| formula | symmetry | case | functional | mean outward relaxation of the nearest neighbours around the defect [Å] | maximum host-atom displacement [Å] |
|---|---|---|---|---|---|
| AlGa7P8 | Pm, No. 6 | neutral V_Ga center (site 3 of 5), 32-atom cell | r²SCAN | -0.043 | 0.067 |
| AlGa5P3Sb3 | Pmm2, No. 25 | neutral Al_P center (site 3 of 3), 24-atom cell | r²SCAN | 0.099 | 0.160 |
| Co3Si2Zr | P6/mmm, No. 191 | neutral Co_Zr center, 36-atom cell | r²SCAN | -0.026 | 0.175 |
| Co7Ir5 | Pmm2, No. 25 | neutral V_Co center (site 4 of 7), 48-atom cell | r²SCAN | -0.026 | 0.115 |
| TeSe2 | C2 | neutral Te vacancy, 24-atom cell | r2SCAN+D3(BJ) | -0.267 | 0.286 |
| CaMgLaAg | P4mm | neutral Ca vacancy, 32-atom cell | PBEsol | -0.122 | 1.319 |
| Al5CuIrNi3 | P4mm, No. 99 | neutral V_Ni center (next to 8 Al), 40-atom cell | r²SCAN | -0.057 | 0.062 |
| Cd3ZnS2Se2 | Cmm2 | neutral Cd vacancy (site 1 of 2), 32-atom cell | r²SCAN | -0.153 | 0.259 |
| Mo3S7TeTi | P3m1, No. 156 | neutral Mo_S center (site 6 of 7), 36-atom cell | rVV10 | -0.098 | 0.120 |
| Ge2Si7Sn | P1, No. 1 | neutral V_Si center (site 6 of 7), 30-atom cell | r²SCAN | -0.586 | 2.146 |
| Au8Pd3 | C2/m, No. 12 | neutral V_Pd center (next to 11 Au and 1 Pd), 33-atom cell | r²SCAN | -0.032 | 0.057 |
| AuCuNi3Sn2 | P1 | neutral Cu vacancy, 35-atom cell | r²SCAN | 0.002 | 0.088 |